At the SevenNet-0 (machine-learned potential) level, CsRb2Sn3Br9 in #164 (remark: doubtful: the cell and its end members may not have kept one structure) shows an enthalpy of mixing ΔH_mix from the Pm-3m end members CsSnBr3 and RbSnBr3 of -0.081 meV/atom.

At the LDA level, Cs2RbSn3Br9 in #164 (remark: doubtful: it includes the strain energy of another functional's geometry) shows an enthalpy of mixing ΔH_mix from the Pm-3m end members CsSnBr3 and RbSnBr3 of -0.165 meV/atom.